Simulation summary

Task: estimate the r2SCAN+rVV10 result for Si0.54Mg0.4B0.06O1.57 glass (remark: a learned potential made the glass).
Answer: material density 2.567 g/cc, modulus of elasticity 79.3 GPa, mean cation coordination number 4.25, mean bond length 1.799 Å and formation energy -2.94 eV/atom

Q: What does r2SCAN with HSE06's shift give for Zr0.57Nb0.34La0.09O2.125 glass (remark: a learned potential made the glass)?
A: The computed Tauc-plot optical bandgap is 4.30 eV and the index of refraction at 633 nm is 2.223.

Q: What does r2SCAN give for glassy B20Mo15W15Zr50 (remark: a learned potential made the glass)?
A: The material density is 8.463 g/cc, the mean coordination number ⟨r⟩ is 11.8, the mean bond length is 2.923 Å and the formation energy is -0.0300 eV/atom.

Q: What does r2SCAN give for amorphous Zr53Ca34P13 (remark: a learned potential made the glass)?
A: The material density is 3.957 g/cc, the mean coordination number ⟨r⟩ is 11.7, the mean bond length is 3.352 Å and the formation energy is -0.208 eV/atom.

Task: estimate the r2SCAN with HSE06's shift result for amorphous Zn56Ge28W16 oxide (remark: a learned potential made the glass).
Answer: computed Tauc-plot optical bandgap 3.94 eV and index of refraction at 633 nm 1.918

Q: What does r2SCAN+rVV10 give for In11Se89 glass (remark: a learned potential made the glass)?
A: The material density is 4.553 g/cc, the mean coordination number ⟨r⟩ is 2.42, the mean bond length is 2.489 Å and the formation energy is -0.0696 eV/atom.

Task: estimate the r2SCAN with HSE06's shift result for Ge14S35Sb15Se36 glass (remark: a learned potential made the glass).
Answer: index of refraction at 1550 nm 2.548

Task: estimate the r2SCAN with HSE06's shift result for Zn0.55Ge0.28W0.17O1.62 glass (remark: a learned potential made the glass).
Answer: computed Tauc-plot optical bandgap 3.92 eV and index of refraction at 633 nm 1.907